Q: What does r2SCAN give for MnZn6CoN2 (manganese zinc cobalt nitride) in No. 139 (remark: doubtful: the cell isn't fully relaxed)?
A: The net magnetization is 0.37 Bohr magnetons per atom.

Q: What does HSE06 give for CoPdNi2N (cobalt palladium nickel nitride) in No. 123?
A: The net magnetization is 0.79 Bohr magnetons per atom.

Q: What does PBEsol give for Sr8CoIrAu2 in I4/mmm?
A: The net magnetization is 0.01 Bohr magnetons per atom.

Q: What does AM05 give for intermetallic W3Mn in No. 65?
A: The net magnetization is 0.37 Bohr magnetons per atom.

Task: estimate the r²SCAN+SOC result for Co3PtN (cobalt platinum nitride) in No. 221 (-2% biaxial strain parallel to (001)).
Answer: net magnetization 1.09 Bohr magnetons per atom

Task: estimate the LDA result for MnS2 (manganese sulfide) in No. 164.
Answer: net magnetization 0.71 Bohr magnetons per atom

Task: estimate the r²SCAN+SOC result for YMnF6 (yttrium manganese fluoride) in No. 225.
Answer: net magnetization 0.50 Bohr magnetons per atom

Q: What does HISS give for intermetallic NbPd2Cu in No. 123 (remark: doubtful: it relaxed to a cell whose proportions differ from the given one's by over 8%)?
A: The net magnetization is 0.54 Bohr magnetons per atom.